formula  space group  case  theory  remark  result
tetragonal BaTiO3  P4mm  Ca on Ba's site  DD-RSH-CAM  the perfect host is probably unstable at 0 K  d_min(Ca–O), q = +2 2.40 Å; Ca off-site displacement, q = +2 0.43 Å; d_min(Ca–O), q = 0 2.41 Å; Ca off-site displacement, q = 0 0.43 Å
indium gallium zinc oxide  R3m, #160  In-site Ca (CaIn)  DFT-r2SCAN  -  d_min(Ca–O), q = +1 2.29 Å; Ca off-site displacement, q = +1 0.07 Å
HfZrO4  P-1  Ca on Hf's site, an ordered alloy  DFT-r2SCAN  -  d_min(Ca–O), q = 0 2.21 Å; Ca off-site displacement, q = 0 0.15 Å; d_min(Ca–O), q = -1 2.21 Å; Ca off-site displacement, q = -1 0.05 Å; d_min(Ca–O), q = -2 2.20 Å; Ca off-site displacement, q = -2 0.05 Å